{"formula": "AgGaTeS", "sg": "I212121", "xc": "r2SCAN+rVV10 and r2SCAN", "phonon frequency ω of the mode with the highest Raman intensity [cm⁻¹]": 198, "area fraction of the most intense Raman line in per cent": 32, "scattering efficiency of the most intense Raman band [×10⁻⁹ per cm per sr]": 2800, "sum of the scattering efficiencies of all Raman lines [×10⁻⁹ per cm per sr]": 8600, "orientationally averaged clamped-ion permittivity": 7.97}
{"formula": "defect chalcopyrite ZnAl2Se4", "case": "electron carriers", "xc": "r2SCAN+SOC", "Seebeck coefficient α for a doping density of 1e+18/cm³ at 600 K [μV K⁻¹]": -397, "Seebeck coefficient α for a doping density of 1e+19/cm³ at 600 K [μV K⁻¹]": -209, "Seebeck coefficient α for a doping density of 1e+20/cm³ at 600 K [μV K⁻¹]": -90}
{"formula": "Ca1 Se4 Sn1 Sr2", "sg": "P2/m", "case": "evaluated at temperature T = 300 K", "xc": "r2SCAN+rVV10", "third-order force as a percentage of the second-order force for classical thermal displacements": 20, "four-phonon scattering as a percentage of all scattering of heat-carrying phonons": 16, "percentage of lattice thermal conductivity from wave-like tunnelling": 12}
{"formula": "SrCaAl4O8", "sg": "Imm2", "case": "at 600 K", "xc": "r²SCAN", "median heat-carrier MFP [nm]": 1.7, "median v_g (heat carriers) [km/s]": 2.7, "median lifetime of heat-carrying phonons [ps]": 0.82}
{"formula": "Au3 Bi4 Sm3", "sg": "I-43d", "case": "evaluated at temperature T = 300 K", "xc": "r2SCAN+rVV10", "wavenumber below which vibrational modes carry 50% of the heat current [cm⁻¹]": 24, "wavenumber below which vibrational modes carry 90% of the heat current [cm⁻¹]": 58}
{"formula": "chalcopyrite MgSnP2", "case": "evaluated at temperature T = 600 K", "xc": "r²SCAN", "wavenumber below which vibrational modes carry 50% of the heat current [cm⁻¹]": 45, "wavenumber below which vibrational modes carry 90% of the heat current [cm⁻¹]": 107}
{"formula": "Zr2Pt2AlSb", "sg": "I-42d", "xc": "r²SCAN", "optical permittivity ε_opt": 15.8, "ionic dielectric constant ε_ion": 4.41, "refractive index": 3.98, "birefringence Δn": 0.019, "normal-incidence reflectivity from ε_∞": 0.358, "optical polarizability [Å³ per formula unit]": 24.8}
{"formula": "Ca1 P2 Rh2", "sg": "I4/mmm", "xc": "r²SCAN", "Tc with μ* = 0.10 [K]": 4.9, "Tc with μ* = 0.16 [K]": 1.9}